Simulation summary

Crystal; Space group; System; Functional; Result
PtP2O6; Pmna; S_{O} defect, 8i site at (0.11, 0.26, 0.83), under the growth conditions most favorable for the defect; r2SCAN with HSE06 band edges; "energy of formation for net charge +1 with the electron chemical potential at the VBM 1.46 eV; energy of formation for net charge 0 with the electron chemical potential at the VBM 1.97 eV"
LiAsSe2; Cc; Se_{As} defect, growth conditions most conducive to defect formation; r2SCAN with HSE06 band edges; "energy of formation for net charge +1 with the electron chemical potential at the VBM 0.06 eV; energy of formation for net charge 0 with the electron chemical potential at the VBM 0.60 eV; energy of formation for net charge -1 with the electron chemical potential at the VBM 1.21 eV"